At the RPBE level, Sn substituting for Al at the Σ3 (111)[1-10] symmetric tilt grain boundary in CsCl-type NiAl (one solute atom per 0.57 nm²) (remark: not checked against measurements) shows an energy change on moving the solute from a substitutional site in bulk NiAl to the most stable segregation site of -0.82 eV.
According to RPBE, substitutional Ru (for Ni) at the NiAl(110)‖Ta(110) coincidence interface with bcc Ta (area per solute 0.70 nm², surface cell ratio 2:3, relative rotation 0°, residual Ta strain 0.1% / 0.1%) (remark: not checked against measurements; an idealized interface, with no sites tried inside the Ta) has an energy change on moving the solute from a substitutional site in bulk NiAl to the most stable segregation site of -0.15 eV.